Calculated properties

Compound  Symmetry  Theory  Formation enthalpy [eV per atom]
Ca3Zn2CdS3Se3  P31m  DFT (PBEsol)  -1.23